{"compound": "indium dangling bond with two P neighbours and one O neighbour plus an added Cl atom, near a HfO2/InP(001) (In-terminated) interface", "system": "within InP at 1.0 Å from interface 2, formed by HfO2 and the lower InP(001) surface ending in a cation plane", "method": "hybrid DFT (HSE06)", "remark": "one site in one model; the site was built around H, so may be tight; a lower structure may be missing; the passivant also bonds to other atoms; not checked against measurements", "binding energy relative to an isolated Cl atom (positive if bound) with the Fermi level at the valence band maximum of InP [eV]": 2.58, "binding energy with respect to free atomic chlorine for a mid-gap Fermi level in InP (positive means favourable) [eV]": 2.25, "E_b vs. free Cl atom (E_F = E_c of InP, > 0 if bound) [eV]": 2.91}
{"compound": "an O vacancy with added Cl near the interface of amorphous HfO2 on monolayer WSe2", "system": "2.0 Å into the amorphous HfO2 from interface 1", "method": "r²SCAN+rVV10", "remark": "one site in one model; not checked against measurements", "binding energy E_b referenced to an isolated Cl atom, positive for a bound state, with the defect charge unchanged at +1 [eV]": 5.69}